CsRb2NbSe3Te (Cm, no. 8) by r2SCAN+SOC → cell volume per atom 40 Å³/atom
SiGe3O8 (P1, no. 1) by r²SCAN → ω_max(Γ) of the simulation cell 1068 cm⁻¹, mixing energy relative to GeO2 and SiO2 in the Ama2 structure 6.389 meV/atom
ZrPtS2Se2 (C2/m, no. 12) by DFT-LDA → heat of formation -1.0 eV atom⁻¹
Zr2AlIn (Pmmm) by HSE → computed VBM–CBM gap 0.0 eV